Q: What does optB88-vdW//rev-vdW-DF2 give for the reaction CH3C(CH)CH2* + O* → CH3C(CH)CH* + OH* on the W(110) surface (remark: not checked against measurements)?
A: The surface reaction energy ΔE, each adsorbate in its own cell is 0.75 eV.